Calculated properties

* orthorhombic Al₂TeS₂ (Cmc2₁): DFT-HSE06 theoretical VBM–CBM gap 3.09 eV
* Sb in Ag at 240 °C: PBEsol barriers and modes in the five-frequency model log10 impurity diffusivity [cm^2/s] -17.33
* cubic RbBF₄ (F4̄3m): DFT-r2SCAN mass per unit volume 2.88 g/cm3, cohesive energy Ec 4.96 eV per atom
* hexagonal TiTe₂ (P6₃mc): r²SCAN+D4 formation energy -0.83 eV per atom; vs experiment: TiTe2 (P-3m1): formation enthalpy -50.9 kcal/mol
* WSe₂ doped to 10^16 cm⁻³ with niobium and grown at 1025 °C with the anion chemical potential a fraction 1 of the way from the anion-poor to the anion-rich limit: VASP (PBEsol with hybrid band edges) log₁₀ of the hole density in cm⁻³ 15.92, acceptor energy level 0.139 eV, log10 of the solubility limit in cm⁻³ 20.42, thermodynamic supersaturation -1.64 eV
* monoclinic Pt₇Pd₂Sb₂Te₆ (Cm): r²SCAN+rVV10 mass per unit volume 11.39 g/cm3, E_hull (compound itself excluded from the hull) 52 meV atom⁻¹, cohesive energy Ec 4.60 eV per atom, DOS(EF) 0.41 per eV per atom
* diamond cubic Sn, (111) surface plane: DFT-PBE surface formation energy 0.65 J m⁻²; vs experiment: Sn (I41/amd): mean surface energy 0.685 J/m² (at the melting point)
* As2TeS2 (P21/c), interstitial H: r²SCAN+rVV10, against HSE06's band edges donor level below the CBM 0.78 eV, Hi acceptor level above the VBM 1.24 eV, depth of the deepest CTL from the closest band edge 0.78 eV